Simulation summary

r2SCAN+U run on Mn8La7CaO24 [#221] finished: magnetisation μ0M = 0.77 T, spin polarization ratio at the Fermi level = 100 %
r2SCAN+U run on Cs2CuFe3F12 [P-1] finished: magnetisation μ0M = 0.12 T
r2SCAN meta-GGA run on PuCe2N2Te2 [#12] finished: magnetisation μ0M = 0.41 T, spin polarization ratio at the Fermi level = 100 %
r2SCAN meta-GGA run on Cr5Te6Se2 [C2/m] finished: magnetisation μ0M = 0.52 T, spin polarization ratio at the Fermi level = 57 %
r2SCAN meta-GGA run on CuCo8Y3 [#160] finished: magnetisation μ0M = 0.67 T, spin polarization ratio at the Fermi level = -63 %
r2SCAN meta-GGA run on InAg2Sr5 [#140] finished: magnetisation μ0M = 0.012 T, spin polarization ratio at the Fermi level = 15 %
r2SCAN+rVV10 run on Pu2TlCs3Cl9 [#12] finished: magnetisation μ0M = 0.24 T, spin polarization ratio at the Fermi level = 100 %
r2SCAN meta-GGA run on PtCo5Hf6 [#65] finished: magnetisation μ0M = 0.37 T, spin polarization ratio at the Fermi level = 43 %
r2SCAN meta-GGA run on AuCuHf [#107] finished: magnetisation μ0M = 0.068 T, spin polarization ratio at the Fermi level = 22 %
r2SCAN meta-GGA run on Mn5Si2 [#92] finished: magnetisation μ0M = 0.13 T, spin polarization ratio at the Fermi level = -5 %
r2SCAN+U+rVV10 run on MnUCl6 [P-31c] finished: magnetisation μ0M = 0.37 T
r2SCAN meta-GGA run on Ac2SrK3O6 [#12] finished: magnetisation μ0M = 0.050 T, spin polarization ratio at the Fermi level = -100 %
r2SCAN meta-GGA run on RhRu3Yb2Si4 [#115] finished: magnetisation μ0M = 0.046 T, spin polarization ratio at the Fermi level = -57 %
r2SCAN+rVV10 run on YbOBr (ytterbium oxybromide) [#129] finished: magnetisation μ0M = 0.20 T
r2SCAN meta-GGA run on La5Sn [Cmmm] finished: magnetisation μ0M = 0.021 T, spin polarization ratio at the Fermi level = -2 %
r2SCAN meta-GGA run on AuMnZr2 [#123] finished: magnetisation μ0M = 0.29 T, spin polarization ratio at the Fermi level = 14 %
r2SCAN+U+rVV10 run on NH4Fe(SO4)2·2H2O [#1] finished: magnetisation μ0M = 0.28 T
r2SCAN meta-GGA run on Np2NiBaS4 [#63] finished: magnetisation μ0M = 0.50 T, spin polarization ratio at the Fermi level = 100 %
r2SCAN meta-GGA run on Rh3Ni3Hf2 [#47] finished: magnetisation μ0M = 0.19 T, spin polarization ratio at the Fermi level = -41 %
r2SCAN meta-GGA run on La5InGe2 [I4/mcm] finished: magnetisation μ0M = 0.083 T, spin polarization ratio at the Fermi level = 58 %
r2SCAN meta-GGA run on U2NpN6 [C2/m] finished: magnetisation μ0M = 0.11 T
r2SCAN+U run on TlPb2NpBr8 [P2/m] finished: magnetisation μ0M = 0.10 T
r2SCAN meta-GGA run on Pt2Ni5Sb [#69] finished: magnetisation μ0M = 0.30 T, spin polarization ratio at the Fermi level = -62 %
r2SCAN meta-GGA run on Ni14SiP [#123] finished: magnetisation μ0M = 0.52 T, spin polarization ratio at the Fermi level = -75 %